Simulation summary

| Compound | Symmetry | System | Theory | Remark | Result |
|---|---|---|---|---|---|
| amorphous SiO₂ (4.1 OH per nm²) with Mo(NMe2)4 chemisorbed at a surface O-H site as O-Mo(NMe2)3* after loss of one dimethylamine molecule | - | H2 adsorbed, 1.45 nm² surface unit cell, gas-phase pressure of 10 Pa | transition-state theory on ωB97M-V//r2SCAN+rVV10 | not checked against measurements; one patch of a glass that a learned potential made; the adsorbed molecule has a nearly broken bond; the slab has a lower form | log10 θeq of the intact molecule at 250 °C, neglecting reactions -13.0 |
| gaseous Pt(C2H4)(CO)3⁺ | - | doublet, cation of: tricarbonyl(ethylene)platinum | ωB97X-D3(BJ) | - | shortest centre–ligand Pt–C bond distance 1.994 angstrom; longest Pt–C distance from the central atom to a ligand 2.324 angstrom; minimum C-Pt-C angle 95 degrees; largest C–Pt–C bond angle 156 degrees; smallest C-Pt-C2H4 angle 93 degrees; largest C-Pt-C2H4 angle 143 degrees |
| splitting of chemisorbed MoCl₃ into adsorbed MoCl₂ and a chlorine adatom on Si-terminated MoSi₂(112) with the tetragonal structure | - | - | r2SCAN+rVV10//rev-vdW-DF2 | the same calculation in rev-vdW-DF2 missed its lab check | barrier height from the adsorbed reactant to the transition state 0.24 eV |
| gaseous IrO2H2 | - | name: dihydridodioxoiridium | ωB97X-D3(BJ) | - | vibrational zero-point energy 0.576 eV; lowest normal-mode frequency (harmonic) 240 cm^-1; highest harmonic vibrational frequency 2406 cm^-1 |
| molecular N₂ interstitial defect in a-Ga₂O₃ | - | EF = E_CBM, with respect to N₂(g), site bordering a void, geometry at charge 0: N₂ molecule, both N atoms without metal bonds | HSE06 (relaxed in HSE06) | a learned potential made the glass; not checked against measurements; without dispersion; one site in one model | formation energy of the defect in the 0 charge state 0.72 eV |
| interstitial O atom in a symmetric Pt(111)/amorphous Al₂O₃/Pt(111) structure | - | embedded 3.9 Å in the electrode at interface 1, 9.9×10¹³ cm⁻² | DFT-r2SCAN | one site in one model; includes a wider rearrangement of the stack; not checked against measurements | E_form (EF = electrode Fermi level, μ referenced to molecular O₂) 0.88 eV |
| clean (1̄11) face of HfO₂ in the monoclinic phase | - | F atom (bonded to 3 Hf of the surface) of reacted WF6 (split into F5W (on Hf and O) and F (on Hf)), 0.76 nm⁻² coverage | r2SCAN on r2SCAN+rVV10 geometries | other products may be lower | ground-state QTAIM charge of F -0.79 e; Bader charge of F with the core hole (hole charge included) -0.05 e; gain in QTAIM electron population of the adsorbate due to the core hole (exaggerates the charge transfer) 0.12 |
| HZO (HfZrO₄) | Pc | nearest-neighbor Oᵢ–Hᵢ pair, polar orthorhombic phase, Hf and Zr in alternate (001) planes, charge +1, at a 3-fold site of O, C1 symmetry, atom: the defect's O, with 1 O, 2 Zr and 1 Hf as neighbours | DFT-r2SCAN | - | highest single-atom vibrational wavenumber with all other atoms frozen 723 cm^-1; ν̃_E (intermediate-stiffness axis, all other atoms fixed) 533 cm^-1; Einstein wavenumber along the softest principal axis (all other atoms fixed) 277 cm^-1 |
| otherwise Cl-covered Si(001)-2×1 | - | reaction SiH3Cl(g) → SiH3* + Cl* (dissociative adsorption) at the two atoms of one dimer (bare Si and bare Si), 2.36 nm² cell | HSE06-D3(BJ)//r2SCAN+rVV10 | its k-points omit Γ, so the gap may be too wide | calculated initial band gap Eg of the thin slab with its surface states 1.56 eV; slab HOMO energy vs. vacuum before reaction -6.31 eV; slab LUMO energy relative to vacuum before the reaction step -4.75 eV; calculated band gap of the thin slab at the transition state (surface states included) 1.96 eV; calculated gap between the highest occupied and lowest unoccupied levels of the thin slab bearing the adsorbed products (surface states included) 2.29 eV |
| the reaction Mo(N(CH3)2)2* + H* → Mo(N(CH3)2)* + HN(CH3)2* on Mo(321) | - | - | harmonic transition-state theory on rev-vdW-DF2 | this method missed its lab check on barriers; the saddle is only one stage's, and another may be higher; DFT didn't follow the whole path | base-10 logarithm of the per-site forward rate constant in s⁻¹ at 200 °C and unit coverages -4.1; base-10 logarithm of the per-site forward rate constant in s⁻¹ at 300 °C and unit coverages -1.1; base-10 logarithm of the per-site forward rate constant in s⁻¹ at 400 °C and unit coverages 1.0; base-10 logarithm of the per-site reverse rate constant in s⁻¹ at 300 °C and unit coverages 6.6 |
| 2H-WS2 | P63/mmc | La on W's site | r2SCAN+rVV10 with HSE06 band edges | the carriers may be the host's own; not converged with the cell's size; such peaks were too low in GaN; this method missed its lab check on levels | luminescence band maximum for radiative capture of an electron by the defect with charge 0 1.14 eV |
| the product complex of the gas-phase ligand exchange Al(CH3)2Cl + AlCl3 → Al(CH3)Cl2 + Al(CH3)Cl2 | - | singlet | ωB97X-D3(BJ) | - | d(Al–C) for the bond formed by the reaction 1.92 angstrom; Mayer bond order for the aluminum–carbon bond established in the course of the reaction 1.17 |